At the PBEsol level, SnAg2Ba2As [No. 187] shows an enthalpy of formation of -0.64 eV per atom. According to PBEsol, ordered GeS0.25Se0.75 [No. 166] has an enthalpy of formation of -0.25 eV per atom.